DFT results

CdZnV2S7 (C2) by HSEsol => calculated band-gap energy 1.23 eV
monoclinic ordered Mg0.5Hg0.25Zn0.25Te (#8) by PBE+D3 => calculated band-gap energy 1.02 eV
ScMg2TaS6 (Fm-3m) by DFT-r2SCAN => calculated band-gap energy 0.00 eV
4H-silicon carbide, +0.8% axial strain in the [1-100] direction by DFT-HSE06 => calculated band-gap energy 3.15 eV; vs measured: unstrained SiC (4H, P63mc): band gap 3.26 eV (below 5 K)
Ga5AlN6 (P3m1), -1% biaxial strain in the (0001) plane by DFT-PBEsol => calculated band-gap energy 2.15 eV
trigonal C2 Si1 Ti1 (#156) by HSEsol => calculated band-gap energy 1.56 eV
CuPt-ordered Ga0.5Al0.5As, -1.5% axial strain in the [1-100] direction by HSE06@PBE => calculated band-gap energy 1.31 eV
cubic ordered Sn0.125Si0.875 (#215), +0.5% axial strain in the [110] direction by HSE06@PBE => calculated band-gap energy 0.71 eV
monoclinic Al2 Ga6 N1 P7 (#6) by RPBE => calculated band-gap energy 0.83 eV
Zn5S2Se2Te (I-4m2) by PBEsol0 => calculated band-gap energy 2.75 eV
trigonal Mo1 Nb1 S8 W2 (#156), at a pressure of 1 GPa by PBE+D3(BJ) => calculated band-gap energy 0.00 eV
tetragonal ordered ZnS0.6Se0.4 (#119) by DFT-PBEsol => calculated band-gap energy 1.61 eV
tetragonal bismuth chloride oxide (#129) by GW (G0W0@PBEsol) => calculated band-gap energy 3.59 eV; vs measured: band gap 3.19 eV
trigonal ordered WS0.5Se1.5 (#156) by DFT-PBEsol => calculated band-gap energy 0.76 eV
tetragonal ordered Sn0.25Si0.75 (#115), +2.25% axial strain in the [110] direction by GW (G0W0@PBE) => calculated band-gap energy 0.57 eV
orthorhombic ordered Ge0.5Si0.5O2 (#31), ε_biax = +2.4% in the (001) plane by r2SCAN+D3(BJ) => calculated band-gap energy 3.24 eV
tetragonal ordered NaTa0.5Nb0.5O3 (#123), ε_biax = -3% in the (001) plane by DFT-PBE => calculated band-gap energy 1.78 eV
monoclinic Al2 Ga1 O6 Sc1 (#8), keeping the GdGaAl2O6 lattice by HSE06+D3(BJ) => calculated band-gap energy 4.82 eV
trigonal C3 Hf1 Mo1 Ta1 (#156) by optB88-vdW => calculated band-gap energy 0.00 eV
monoclinic Pt1 S8 Sn1 Zr2 (#15) by PBEsol0 => calculated band-gap energy 2.00 eV
tetragonal Al2 As4 B1 Ga1 (#111), ε_biax = +1.2% in the (001) plane by HSE06@PBE => calculated band-gap energy 1.05 eV
trigonal C1 Hf1 N2 V2 (#156) by DFT-PBEsol => calculated band-gap energy 0.00 eV
Bi2 In1 Sb3 Te9, free-standing 2D crystal by revPBE => calculated band-gap energy 0.56 eV
monoclinic Al5 B1 N3 P3 (#8), keeping the Ga5BN3P3 lattice by DFT-PBE (remark: doubtful: so small a gap may close between the k-points) => calculated band-gap energy 0.04 eV
ScTaCd2As2 (F222), on the lattice of ScTaGa2As2 by DFT (LDA) => calculated band-gap energy 0.00 eV
trigonal magnesium silicon nitride (#156) by DFT-HSE06 => calculated band-gap energy 2.75 eV; vs measured: MgSiN2 (Pna21): band gap 5.6 eV (X-ray emission and absorption)
rhombohedral C2 Sc1 V1 (#166) by DFT (LDA) => calculated band-gap energy 0.00 eV
AlBNP (P3m1) by PBE0 => calculated band-gap energy 2.75 eV
Ag2GaAlS4 (I-4), +2.4% biaxial strain in the (001) plane, other dimensions held by DFT-PBEsol => calculated band-gap energy 1.24 eV
rhombohedral C7 Si6 Sn1 (#160), at a pressure of 2 GPa by DFT-PBEsol => calculated band-gap energy 0.52 eV
wurtzite SiGe (P63mc), at 2 GPa by DFT-HSE06 => calculated band-gap energy 0.96 eV; vs measured: Si0.5Ge0.5 (alloy, amorphous): optical gap 1.43 eV (film, hydrogenated a-Si,Ge:H, about 50 at.% Ge, magnetron sputtered, Tauc plot)
TiWO4 (I-4m2), -2.25% biaxial strain in the (001) plane by DFT-PBEsol => calculated band-gap energy 0.00 eV